At the r2SCAN with HSE06 band edges level, ScGa2 on 3C-SiC(001) (remark: this method failed its lab check) shows an electron barrier of 0.04 eV and a hole barrier of 2.18 eV. At the r2SCAN+rVV10 with HSE06 band edges level, a film of Pm3̄m PrHg(100) on P6₃cm YInO₃(101̄0) (remark: this method failed a lab check: a barrier's change between two metals on one substrate; 4f levels left out) shows an electron barrier of 0.03 eV and a hole barrier of 3.54 eV.